β-silicon nitride, Re_Si, overall spin moment 1 μB when the defect charge is -4, 2 μB when it is -5, metastable arrangement when it is -5
functional: HSE06
remark: one charge is never the lowest (negative U); an unsure charge correction; one charge would lose its carrier to a band; such values missed their lab check
relaxation energy (charge -4, from the geometry of charge -5): 0.93 eV
Huang Rhys factor (charge -4, from the geometry of charge -5): 31
effective phonon energy (charge -4, along the -4/-5 configuration coordinate): 25 meV
relaxation energy (charge -5, from the geometry of charge -4): 1.18 eV
Huang Rhys factor (charge -5, from the geometry of charge -4): 36
effective phonon energy (charge -5, along the -4/-5 configuration coordinate): 29 meV

baddeleyite (zirconium oxide), Rh_Zr, overall spin moment 1 μB when the defect charge is -4, 0 μB when it is -5, metastable arrangement when it is -4
functional: HISS
remark: one charge is never the lowest (negative U); it has rearranged away from the named sites; a lower electronic state was found; such values missed their lab check
relaxation energy (charge -4, from the geometry of charge -5): 1.12 eV
relaxation energy (charge -5, from the geometry of charge -4): 1.93 eV

α-quartz silicon dioxide, K_i, overall spin moment 1 μB when the defect charge is 0, 0 μB when it is -1, metastable arrangement when it is -1
functional: HISS
remark: one charge is never the lowest (negative U); such values missed their lab check
relaxation energy (charge 0, from the geometry of charge -1): 3.68 eV
relaxation energy (charge -1, from the geometry of charge 0): 2.26 eV

alpha-Al2O3 (space group R-3c), Fe on Al's site, net spin 3 μB at charge +2 and 2 μB at charge +1
functional: DD-r2SCAN
remark: such values missed their lab check
relaxation energy (charge +2, from the geometry of charge +1): 0.83 eV
Huang Rhys factor (charge +2, from the geometry of charge +1): 9.8
effective phonon energy (charge +2, along the +2/+1 configuration coordinate): 71 meV
relaxation energy (charge +1, from the geometry of charge +2): 0.88 eV
Huang Rhys factor (charge +1, from the geometry of charge +2): 10
effective phonon energy (charge +1, along the +2/+1 configuration coordinate): 75 meV

c-silicon, (In_Si–Au_Si) defect complex, total spin moment of 1 μB in the +1 charge state and 2 μB in the 0 charge state
functional: HISS
remark: the spin is unsure; such values missed their lab check
relaxation energy (charge +1, from the geometry of charge 0): 0.09 eV
Huang Rhys factor (charge +1, from the geometry of charge 0): 6.2
effective phonon energy (charge +1, along the +1/0 configuration coordinate): 15 meV
relaxation energy (charge 0, from the geometry of charge +1): 0.11 eV
Huang Rhys factor (charge 0, from the geometry of charge +1): 7.0
effective phonon energy (charge 0, along the +1/0 configuration coordinate): 15 meV

beta-gallia (space group C2/m), Li_Ga, Ga sublattice position coordinated by 4 O atoms, mean separation 1.84 Å, total spin magnetization 3 μB (charge state +1), 2 μB (charge state 0), metastable state of the 0 defect
functional: DD-r2SCAN
remark: the spin is unsure; such values missed their lab check
relaxation energy (charge +1, from the geometry of charge 0): 1.35 eV
Huang Rhys factor (charge +1, from the geometry of charge 0): 32
effective phonon energy (charge +1, along the +1/0 configuration coordinate): 38 meV
relaxation energy (charge 0, from the geometry of charge +1): 1.32 eV
Huang Rhys factor (charge 0, from the geometry of charge +1): 28
effective phonon energy (charge 0, along the +1/0 configuration coordinate): 42 meV

hexagonal gallium(III) nitride, Rh_Ga, total spin moment of 1 μB in the +1 charge state and 2 μB in the 0 charge state
functional: HISS
remark: such values missed their lab check
relaxation energy (charge +1, from the geometry of charge 0): 0.66 eV
Huang Rhys factor (charge +1, from the geometry of charge 0): 11
effective phonon energy (charge +1, along the +1/0 configuration coordinate): 52 meV
relaxation energy (charge 0, from the geometry of charge +1): 0.71 eV
Huang Rhys factor (charge 0, from the geometry of charge +1): 13
effective phonon energy (charge 0, along the +1/0 configuration coordinate): 51 meV

zinc-blende Si0.5Ge0.5 (space group F-43m), Mn_Si, chemically ordered alloy, total spin moment of 3 μ_B in the 0 charge state and 4 μ_B in the -1 charge state
functional: DD-r2SCAN
remark: may be a broken-symmetry spin state; such values missed their lab check
relaxation energy (charge 0, from the geometry of charge -1): 0.07 eV
Huang Rhys factor (charge 0, from the geometry of charge -1): 4.8
effective phonon energy (charge 0, along the 0/-1 configuration coordinate): 14 meV
relaxation energy (charge -1, from the geometry of charge 0): 0.08 eV
Huang Rhys factor (charge -1, from the geometry of charge 0): 5.4
effective phonon energy (charge -1, along the 0/-1 configuration coordinate): 14 meV

IGZO (space group P2/m), S_O, cation-ordered structure, O site coordinated by 1 Ga + 3 In, average distance 2.15 Å, total magnetic moment 0 μB for q = +6 and 1 μB for q = +5, metastable configuration for q = +6
functional: HISS
remark: it has rearranged away from the named sites; the same atoms are lower as another defect; one charge is never the lowest (negative U); an unsure charge correction; from an extrapolated curve; such values missed their lab check
relaxation energy (charge +5, from the geometry of charge +6): 1.93 eV
Huang Rhys factor (charge +5, from the geometry of charge +6): 69

HfSiO4 (space group I41/amd), vacancy of Si, net spin 1 μB at charge -1 and 2 μB at charge -2, in a metastable form at charge -1
functional: DD-r2SCAN
remark: may be a broken-symmetry spin state; one charge is never the lowest (negative U); the spin is unsure; such values missed their lab check
relaxation energy (charge -1, from the geometry of charge -2): 1.60 eV
Huang Rhys factor (charge -1, from the geometry of charge -2): 52
effective phonon energy (charge -1, along the -1/-2 configuration coordinate): 26 meV
relaxation energy (charge -2, from the geometry of charge -1): 1.59 eV
Huang Rhys factor (charge -2, from the geometry of charge -1): 50
effective phonon energy (charge -2, along the -1/-2 configuration coordinate): 27 meV

m-hafnium dioxide, (H_i–N_O) defect complex, at the O site with 3 Hf neighbors (average distance 2.08 Å), spin moment 0 μB in the +2 charge state and 1 μB in the +1 charge state
functional: HISS
remark: a lower electronic state was found; one charge is never the lowest (negative U); such values missed their lab check
relaxation energy (charge +2, from the geometry of charge +1): 3.62 eV
relaxation energy (charge +1, from the geometry of charge +2): 3.88 eV

tetragonal germanium oxide, Ti_Ge, total spin moment of 0 μB in the 0 charge state and 1 μB in the -1 charge state
functional: r²SCAN
remark: one charge would lose its carrier to a band; such values missed their lab check
relaxation energy (charge 0, from the geometry of charge -1): 0.72 eV
Huang Rhys factor (charge 0, from the geometry of charge -1): 9.2
effective phonon energy (charge 0, along the 0/-1 configuration coordinate): 69 meV
effective phonon energy (charge -1, along the 0/-1 configuration coordinate): 59 meV
emission width at 0 K (hole capture at charge -1): 0.58 eV

wurtzite zinc(II) oxide, Pd_Zn, total spin moment of 3 μB in the +1 charge state and 2 μB in the 0 charge state
functional: DD-r2SCAN
remark: such values missed their lab check
relaxation energy (charge +1, from the geometry of charge 0): 0.79 eV
Huang Rhys factor (charge +1, from the geometry of charge 0): 25
effective phonon energy (charge +1, along the +1/0 configuration coordinate): 26 meV
relaxation energy (charge 0, from the geometry of charge +1): 0.86 eV
Huang Rhys factor (charge 0, from the geometry of charge +1): 27
effective phonon energy (charge 0, along the +1/0 configuration coordinate): 27 meV

bixbyite indium sesquioxide, (H_i–V_O) defect complex, total spin moment of 0 μB in the +3 charge state and 1 μB in the +2 charge state
functional: DD-r2SCAN
remark: one charge is never the lowest (negative U); the pair isn't bound at some charges; such values missed their lab check
relaxation energy (charge +3, from the geometry of charge +2): 0.72 eV
Huang Rhys factor (charge +3, from the geometry of charge +2): 23
effective phonon energy (charge +3, along the +3/+2 configuration coordinate): 25 meV
effective phonon energy (charge +2, along the +3/+2 configuration coordinate): 20 meV

cubic diamond (carbon), V_C, total spin moment of 1 μB in the +1 charge state and 0 μB in the 0 charge state
functional: DD-r2SCAN
remark: the spin is unsure; may be a broken-symmetry spin state; such values missed their lab check
relaxation energy (charge +1, from the geometry of charge 0): 0.11 eV
Huang Rhys factor (charge +1, from the geometry of charge 0): 1.1
effective phonon energy (charge +1, along the +1/0 configuration coordinate): 101 meV
relaxation energy (charge 0, from the geometry of charge +1): 0.11 eV
Huang Rhys factor (charge 0, from the geometry of charge +1): 1.1
effective phonon energy (charge 0, along the +1/0 configuration coordinate): 102 meV

wurtzite AlN (space group P63mc), Be on Al's site next to a vacancy of Al, net spin 1 μB at charge +1 and 0 μB at charge 0, in a metastable form at charge +1
functional: r²SCAN
remark: the same atoms are lower as another defect; may be a broken-symmetry spin state; the spin is unsure; from an extrapolated curve; such values missed their lab check
relaxation energy (charge +1, from the geometry of charge 0): 0.69 eV
Huang Rhys factor (charge +1, from the geometry of charge 0): 13

hexagonal La2O3 (space group P-3m1), interstitial H, net spin 0 μB at charge +1 and 1 μB at charge 0
functional: DD-r2SCAN
remark: one charge is never the lowest (negative U); from an extrapolated curve; such values missed their lab check
relaxation energy (charge 0, from the geometry of charge +1): 0.84 eV
Huang Rhys factor (charge 0, from the geometry of charge +1): 25

4H-silicon carbide, Tc_Si, Si_k site, net magnetic moment 2 μB when the charge is +1 and 1 μB when it is 0
functional: DD-r2SCAN
remark: such values missed their lab check
relaxation energy (charge +1, from the geometry of charge 0): 0.26 eV
Huang Rhys factor (charge +1, from the geometry of charge 0): 4.2
effective phonon energy (charge +1, along the +1/0 configuration coordinate): 50 meV
relaxation energy (charge 0, from the geometry of charge +1): 0.25 eV
Huang Rhys factor (charge 0, from the geometry of charge +1): 4.0
effective phonon energy (charge 0, along the +1/0 configuration coordinate): 49 meV

diamond-cubic germanium, V_Ge, total spin moment of 0 μB in the 0 charge state and 1 μB in the -1 charge state
functional: HSE06
remark: the spin is unsure; such values missed their lab check
relaxation energy (charge 0, from the geometry of charge -1): 0.04 eV
Huang Rhys factor (charge 0, from the geometry of charge -1): 4.8
effective phonon energy (charge 0, along the 0/-1 configuration coordinate): 8 meV
relaxation energy (charge -1, from the geometry of charge 0): 0.03 eV
Huang Rhys factor (charge -1, from the geometry of charge 0): 3.4
effective phonon energy (charge -1, along the 0/-1 configuration coordinate): 9 meV

ordered Hf0.5Zr0.5O2 (space group Pc), Cu_Hf, total spin moment of 4 μB in the +1 charge state and 3 μB in the 0 charge state
functional: HSE06
remark: one charge is never the lowest (negative U); the same atoms are lower as another defect; the spin is unsure; from an extrapolated curve; such values missed their lab check
relaxation energy (charge +1, from the geometry of charge 0): 0.92 eV
Huang Rhys factor (charge +1, from the geometry of charge 0): 27

sinoite (disilicon dinitride oxide), V_N, total spin moment of 0 μB in the +1 charge state and 1 μB in the 0 charge state
functional: HSE06
remark: the same atoms are lower as another defect; such values missed their lab check
relaxation energy (charge +1, from the geometry of charge 0): 1.33 eV
Huang Rhys factor (charge +1, from the geometry of charge 0): 38
effective phonon energy (charge +1, along the +1/0 configuration coordinate): 30 meV
relaxation energy (charge 0, from the geometry of charge +1): 1.48 eV
Huang Rhys factor (charge 0, from the geometry of charge +1): 38
effective phonon energy (charge 0, along the +1/0 configuration coordinate): 35 meV

zinc-blende gallium(III) arsenide (space group F-43m), As_Ga, total spin moment of 1 μB in the +1 charge state and 0 μB in the 0 charge state
functional: DD-r2SCAN
remark: this level is far from its measurements; such values missed their lab check
relaxation energy (charge +1, from the geometry of charge 0): 0.12 eV
Huang Rhys factor (charge +1, from the geometry of charge 0): 5.8
effective phonon energy (charge +1, along the +1/0 configuration coordinate): 19 meV
relaxation energy (charge 0, from the geometry of charge +1): 0.12 eV
Huang Rhys factor (charge 0, from the geometry of charge +1): 5.9
effective phonon energy (charge 0, along the +1/0 configuration coordinate): 19 meV